{"formula": "CrCo3", "sg": "No. 194", "case": "neutral Co-on-Cr antisite, 24 atoms/cell", "xc": "PBEsol+DMFT", "largest persistent d-electron local moment in the paramagnet [μ_B]": 0.780, "highest instantaneous on-site magnetic moment of the d electrons [μ_B]": 2.065}
{"formula": "C3NH5Br", "sg": "No. 2", "xc": "HSE06+D3", "electron effective mass m* [m0]": 2.53}